compound & case & method & remark & result \\
\hline
unsupported 5-cation-layer (111) slab cleaved from ferroelectric o-HfO2 (Pca21) & polar axis c, with 1 HF taken up on each face per 45 Å² cell & one-shot HSE06 on r²SCAN+rVV10 orbitals and geometries & not checked against measurements; sensitive to the arrangement of H; the k-mesh can miss a band edge & ionisation energy (polarization's positive face) 6.30 eV; ionisation energy (polarization's negative face) 8.49 eV; electron affinity (polarization's positive face) 2.00 eV; electron affinity (polarization's negative face) 4.19 eV; theoretical band gap (counting any surface states) 4.3 eV \\
unsupported 2-cation-layer (111) slab cleaved from ferroelectric o-Hf0.5Zr0.5O2 (Pca21) & polar axis c, Hf and Zr in alternate planes, bare & one-shot HSE06 on r²SCAN+rVV10 orbitals and geometries & this method missed its lab check; the k-mesh can miss a band edge & ionisation energy (from the bulk band edge, polarization's positive face) 7.61 eV; ionisation energy (from the bulk band edge, polarization's negative face) 8.37 eV \\
a free-standing (-101) film of 8 cation layers cut from monoclinic (P21/c) ZrO2 & at -1.5% biaxial strain, bare & HSE06 on r²SCAN+rVV10 geometries & this method missed its lab check; the k-mesh can miss a band edge & ionisation energy (from the bulk band edge, mean of both faces) 7.47 eV \\
5-cation-layer unsupported (101) slab of anatase TiO2 (space group I41/amd) & bare & HSE06 on r²SCAN+rVV10 geometries & not checked against measurements; the k-mesh can miss a band edge & ionisation energy (mean of both faces) 8.43 eV; electron affinity (mean of both faces) 4.66 eV; theoretical band gap (counting any surface states) 3.8 eV \\
unsupported 6-cation-layer (001) slab cleaved from ferroelectric o-ZrO2 (Pca21) & polar axis c, 1×2 cell, with 2 × (OH⁻ added on the positive face and H⁺ added on the negative face), doped with 2 Al for Zr and 1 O vacancy per 53 Å² cell, dopants in the middle layers & one-shot HSE06 on r²SCAN+rVV10 orbitals and geometries & not checked against measurements; the doped film is only metastable; sensitive to the arrangement of H; the k-mesh can miss a band edge & ionisation energy (polarization's positive face) 7.64 eV; ionisation energy (polarization's negative face) 6.45 eV; electron affinity (polarization's positive face) 2.47 eV; electron affinity (polarization's negative face) 1.29 eV; theoretical band gap (counting any surface states) 5.2 eV \\
12-cation-layer free-standing (11-20) slab of hexagonal wurtzite AlN (P63mc) & bare & r²SCAN+rVV10 & the same calculation in HSE06 missed its lab check; the k-mesh can miss a band edge & ionisation energy (from the bulk band edge, mean of both faces) 6.23 eV \\
substrate-free alpha-Ga2O3 film (R-3c corundum) with (01-12) orientation and 8 layers of cations & indexed on a 5.0 × 5.0 × 13.4 Å cell, bare & one-shot HSE06 on r²SCAN+rVV10 orbitals and geometries & not checked against measurements; the k-mesh can miss a band edge & ionisation energy (mean of both faces) 7.79 eV; electron affinity (mean of both faces) 3.74 eV; theoretical band gap (counting any surface states) 4.1 eV \\
a free-standing (-111) film of 6 cation layers cut from monoclinic (P21/c) HfO2 & bare, doped with 1 La for Hf and 1 interstitial H per 44 Å² cell, dopants in the second cation layer & one-shot HSE06 on r²SCAN+rVV10 orbitals and geometries & not checked against measurements; the k-mesh can miss a band edge & ionisation energy (face near the dopants) 7.81 eV; ionisation energy (far face) 7.15 eV; electron affinity (face near the dopants) 2.82 eV; electron affinity (far face) 2.16 eV; theoretical band gap (counting any surface states) 5.0 eV \\
free-standing GeO2 in the rutile structure (P42/mnm, (110) slab, thickness = 4 cation layers) & 2×1 cell, with 4 H2O taken up on each face per 36 Å² cell & r²SCAN+rVV10 & the same calculation in HSE06 missed its lab check; some molecules are loosely bound and turn easily; sensitive to the arrangement of H; the k-mesh can miss a band edge & ionisation energy (from the bulk band edge, mean of both faces) 6.33 eV \\